Simulation summary

Task: estimate the transition-state theory on optB88-vdW//r2SCAN+rVV10 result for TiI4 adsorbed on a full inhibitor layer of butanethiol (bound by BuSH → C4H9S* + ½ H2; 5.7 per nm²) on Ru(0001) (clean surface) (1.57 nm² cell, gas at 10 Pa) (remark: not checked against measurements; with estimated vibrations).
Answer: log10 of the equilibrium fractional coverage by the intact molecule at 400 °C, ignoring reactions -7.8

Q: What does transition-state theory on r2SCAN+rVV10 give for the reaction [C5H7O2]* + Mo(CO)6 → [C5H7O2]Mo(CO)5* + CO at a full inhibitor layer of acetylacetone (enol) (bound by Hacac → C5H7O2* + ½ H2; 3.4 per nm²) on pristine TiN(100) (1.78 nm² cell, gas at 10 Pa) (remark: not checked against measurements; from a constrained structure, not a true saddle; its electronic state is in doubt; with estimated vibrations)?
A: The log10 of the attempt frequency for reaction from the adsorbed state in s⁻¹ at 250 °C is 10.6 and the base-10 logarithm of the unimolecular rate constant from the adsorbed state in s⁻¹ at 250 °C is -27.3.

Q: What does transition-state theory on r2SCAN+rVV10 give for the reaction Hf(NMe2)4 → C8H23HfN4* + H* (by C-H scission; Hf(NMe2)4 = tetrakis(dimethylamido)hafnium) at a full inhibitor layer of benzoic acid (bound by PhCOOH → C7H5O2* + ½ H2; 2.0 per nm²) on W(110) (clean surface) (1.48 nm² cell, gas at 10 Pa) (remark: not checked against measurements; assumes that the H is carried off; with estimated vibrations)?
A: The log10 of the site-normalized net reaction rate in s⁻¹ at 150 °C, with competing channels neglected is -5.1, the log10 of the site-normalized net reaction rate in s⁻¹ at 250 °C, with competing channels neglected is -5.5 and the log10 of the site-normalized net reaction rate in s⁻¹ at 350 °C, with competing channels neglected is -5.6.

Q: What does rev-vdW-DF2//r2SCAN+rVV10 give for the reaction O-H* + WOCl4 → O-WOCl3* + HCl at a full inhibitor layer of aniline (bound by aniline + OH* → C6H6N* + H2O; 4.5 per nm²) on a-Al2O3 slab with 7.2 surface OH per nm² (1.11 nm² cell) (remark: not checked against measurements; from a constrained structure, not a true saddle; its electronic state is in doubt; one patch of a glass that a learned potential made; the slab has a lower form)?
A: The saddle-point energy relative to the isolated reactants is 3.83 eV, the ΔE‡ (from the adsorbed state) is 4.30 eV and the shift of the transition-state energy by the inhibitor, inhibited less uninhibited surface, each at its best site is 4.91 eV.